Simulation summary

HSE06 hybrid DFT run on intermetallic PtNi₂Ga (I-4m2, #119), Ga_{Pt} (q = 0) center, 32-site supercell finished: density of states within about 0.4 eV of the Fermi level = 0.559 states/eV per atom
r2SCAN meta-GGA run on intermetallic Zr₃Fe₂Cu (P4/mmm, #123), (110) slab, film 4.4 angstroms in thickness finished: mean distance to the nearest neighbour = 2.489 Å, distance between the film's outermost nuclei = 2.298 Å, shortest distance between two atoms = 2.435 Å